DFT-LDA gives polar o-ZrO$_{2}$ with 3.12% of the cations replaced by Mg and 1.56% of the O sites left vacant as compensation (ε$_{xx}$ = ε$_{yy}$ = -2% referred to the polar phase's (001) plane, this phase's own lowest-energy orientation, one SQS realization, Zr$_{31}$MgO$_{63}$) (remark: not checked against measurements) a shortest edge of the pseudocubic cell of 4.914 Å, a middle edge of the pseudocubic cell of 5.099 Å and a longest edge of the pseudocubic cell of 5.228 Å.
rev-vdW-DF2//r2SCAN+rVV10 predicts that monolayer MoS2, after adsorbing 8.6 O per nm² (1.40 nm² cell) (remark: a rebuilt layer, which a real surface needn't reach) has a shift of the vacuum level from the unmodified surface (against the potential deep in the slab) of 1.10 eV.
r2SCAN-D4/SMD//B3LYP-D4 gives the reaction of HF with Zr(OH)$_{3}$–OZr(OH)$_{3}$ (model compound for ZrO$_{2}$) that cleaves the Zr–O linkage in aqueous solution (extra explicit waters: 3, etchant: 1 M, path: new group binds to the metal first) (remark: this method missed its lab check; the metal has fewer neighbors than in many solids, so may react far more easily than its film; the metal may hold too few waters; ωB97M-V's barriers on metals are below measured ones; forms with a further bridge, which can be much lower, were left out) a Gibbs energy barrier at 25 °C (largest rise from the reactants or any minimum reached first) of 47.5 kJ/mol and a log10 of the Eyring rate per bond in s⁻¹ (25 °C, 1 mol/L of etchant) of 4.5.
r2SCAN+rVV10 predicts that a Mo atom (bonded to 6 C, and to Mo of the surface) of intact adsorbed Mo(CO)6 on Mo(110) (clean surface) (0.89 nm⁻² coverage) (remark: partly dissociated, with a bond stretched by over 18%) has a shortest bond length Mo-C of 2.00 Å, a longest bond length Mo-C of 2.51 Å, a bond length Mo-Mo (to the surface) of 2.69 Å and a height above the adsorbate-free surface's top heavy atom of 2.3 Å.
ωB97X-D3(BJ) predicts that gaseous BCl2(NH2)⁻ (doublet, anion of: aminodichloroborane) (remark: the ion is at best metastable) has a zero-point energy of 0.855 eV, a lowest harmonic wavenumber of 197 cm-1 and a highest harmonic wavenumber of 3655 cm-1.
HSE06 (partly with r2SCAN force constants) + T-matrix and Boltzmann transport gives Se at the O position (SeO) in cubic In$_{2}$O$_{3}$ (charge q = 0, n$_{def}$ = 1×10²⁰ cm⁻³) (remark: the same calculation in r2SCAN missed its lab check) a mean phonon-defect scattering rate from the mass change alone (0.5 THz) of 0.0044 ns⁻¹, a mean phonon-defect scattering rate from the mass change alone (1 THz) of 0.072 ns⁻¹, a mean phonon-defect scattering rate from the mass change alone (1.5 THz) of 0.39 ns⁻¹, a mean phonon-defect scattering rate from the mass change alone (2 THz) of 1.4 ns⁻¹, a mean phonon-defect scattering rate from the mass change alone (3 THz) of 6.1 ns⁻¹ and a mean phonon-defect scattering rate from the mass change alone (4 THz) of 9.4 ns⁻¹.
HSE06-D3(BJ)//r2SCAN+rVV10 gives the reaction Ru(EtCp)2 → Ru(EtCp)* + EtCp* (Ru(EtCp)2 = bis(ethylcyclopentadienyl)ruthenium) on Cu$_{2}$O(100) with 5.6 bridging OH/nm² (model of native copper oxide) (supercell area of 1.43 nm²) (remark: r2SCAN+rVV10 missed its lab check on barriers; the saddle may be that of another motion) an activation barrier (from the adsorbed state) of 3.64 eV and a transition-state energy (relative to the separated reactants) of 2.39 eV.
HSE gives the F-for-O substitution in amorphous Ga-Zn oxide with 1 Ga to every 1 Zn (Fermi level at the conduction band edge, reference states ½F$_{2}$ and ½O$_{2}$, oxygen site with original nearest neighbors Ga (1.79 Å) and Zn (1.90, 1.95 Å)) (remark: a learned potential made the glass; not checked against measurements; one site in one model) a formation energy (charge +1) of -0.27 eV.